Simulation summary

- Ti₂Zr₂MoC₅ (R3m, #160), neutral vacancy on the C sublattice (site 5 of 5), cell size N_atoms = 40: HSEsol (remark: doubtful: the average over energy may be far from the value at the Fermi level itself, and can even change the other way) density of states within about 0.4 eV of the Fermi level 0.192 states/eV per atom
- corundum-type divanadium trioxide, substitutional Hf on the vanadium site, 1 out of 16: DFT (PBEsol) density of states within about 0.4 eV of the Fermi level 0.555 states/eV per atom, spin polarisation near the Fermi level 26.84 %, net spin moment of the cell 16.09 μB, largest spin moment on one atom 1.042 μB
- Co₁₁Cu₃ (P6̄m2, #187): r2SCAN meta-GGA density of states within about 0.4 eV of the Fermi level 0.738 states/eV per atom, spin polarisation near the Fermi level -64.37 %, largest spin moment on one atom 1.815 μB
- Mg4PbP2As2 (P4/mmm), Si substituting for As (4-fold site), 1 in 8: AM05 density of states within about 0.4 eV of the Fermi level 0.453 states/eV per atom
- Sr₃In₈Sn₃ (C2/m, #12), neutral vacancy on the In sublattice (5-fold site), cell size N_atoms = 28: HSE06 hybrid DFT density of states within about 0.4 eV of the Fermi level 0.366 states/eV per atom
- SrPdAuGa₂ (Cmme, #67), substitutional Pt on the Pd site, 1 out of 6: DFT-LDA density of states within about 0.4 eV of the Fermi level 0.489 states/eV per atom
- NbRhNi₈Al₂ (P4/mmm, #123): r²SCAN+rVV10 density of states within about 0.4 eV of the Fermi level 0.814 states/eV per atom
- double perovskite strontium iron molybdenum oxide (I4/m, #87): HSE06 hybrid DFT density of states within about 0.4 eV of the Fermi level 0.151 states/eV per atom, spin polarisation near the Fermi level -99.99 %, largest spin moment on one atom 4.032 μB
- ordered Al₁.₅InGa₀.₅NAs₂ (Cm, #8): vdW-DF density of states within about 0.4 eV of the Fermi level 0.166 states/eV per atom
- Hf₃Si₂ (P4/mbm, #127), substitutional Be on the Si site, 1 out of 12: HSE06 hybrid DFT density of states within about 0.4 eV of the Fermi level 0.535 states/eV per atom
- CaPt₂In (P6₃/mmc, #194), substitutional Zr on the Ca site, 1 out of 8: HSE06 hybrid DFT density of states within about 0.4 eV of the Fermi level 0.372 states/eV per atom
- TiAu₂Al (Fm3̄m, #225), substitutional Ag on the Au site, 1 out of 16: HSE06 hybrid DFT density of states within about 0.4 eV of the Fermi level 0.347 states/eV per atom
- Mg4AlSn (P4/mmm): mTASK density of states within about 0.4 eV of the Fermi level 0.311 states/eV per atom
- Mg₃Ag₂Al₇ (R3̄m, #166), neutral Al-on-Ag antisite defect, cell size N_atoms = 48: r2SCAN meta-GGA density of states within about 0.4 eV of the Fermi level 0.319 states/eV per atom
- Ba₄LaSn₃O₁₂ (Im3̄m, #229): vdW-DF density of states within about 0.4 eV of the Fermi level 0.613 states/eV per atom
- CuAl2-type Ta₂Ni (I4/mcm, #140), substitutional In on the Ta site, 1 out of 16: HISS density of states within about 0.4 eV of the Fermi level 0.607 states/eV per atom